Computed values

## RaSr2Se3 (P-3m1), ε_biax = -1% in the (11-20) plane
PET-MAD-S 1.6 (machine-learned potential) results
energy relative to the unstrained cell: 1.718 meV/atom
mean in-plane stress, positive in tension: -0.833 GPa

## zinc-blende SiC, (111) in-plane biaxial strain of +4.5%, no out-of-plane cell relaxation
r2SCAN results
energy relative to the unstrained cell: 73.55 meV/atom
mean in-plane stress, positive in tension: 22.90 GPa